At the r2SCAN level, the defect pair of interstitial oxygen and off-center chlorine substituting for aluminum in Al$_2$Cu (I4/mcm) (θ phase structure, 96-site supercell, 5.88 Å apart, sharing no host neighbours, Cl beside 3 Al, O beside 4 Al) shows a d$_{min}$(O-Al) of 1.90 Å.